DFT results

CsLaO$_2$ (R$\bar{3}$m, No. 166) by MACE-MPA-0 (machine-learned potential) -> bulk modulus 59 GPa
GeSiC (I$\bar{4}$m2, No. 119), (001) biaxial strain, ε = +3% by PBEsol -> calculated band gap 0.00 eV
Pt$_3$AgCu$_4$ (Pmm2, No. 25), -3% [010] uniaxial strain by r²SCAN -> calculated band gap 0.00 eV
SrSn$_3$Ti$_4$O$_{12}$ (Amm2, No. 38), -1.5% [010] uniaxial strain by M06-SX -> calculated band gap 2.84 eV